Computed values

According to r2SCAN, Ti4Zr3VGe4 (titanium zirconium vanadium germanide) [#121] (remark: doubtful) has an excess enthalpy over a mechanical mixture of P4/nmm TiVGe and P4/nmm TiZrGe of 33.36 meV per atom.